Simulation summary

Q: What does r2SCAN ΔSCF on r2SCAN+rVV10 geometries give for a surface O atom (bonded to Hf, and to Si of the adsorbate; accepting an H bond from O; 1.1 Å below the adsorbate-free surface's top heavy atom) beside reacted SiMeCl3 (split into CH3Cl2Si (on O) and Cl (on Hf)) on a-HfO2 with OH coverage of 6.7 nm⁻² (coverage 0.84 per nm²) (remark: its lab check passed, but had no case like this; one small patch, and a learned potential made the glass; other products may be lower)?
A: The binding energy Eb of the oxygen 1s level with respect to the vacuum level of the surface without adsorbates (calibrated to one measured line) is 535.96 eV, the O 1s binding energy shift relative to the substrate peak is 1.61 eV, the O 1s XPS shift due to initial-state effects, measured from the substrate's own peak is 0.86 eV and the screening component of the substrate-referenced oxygen 1s binding-energy shift is 0.75 eV.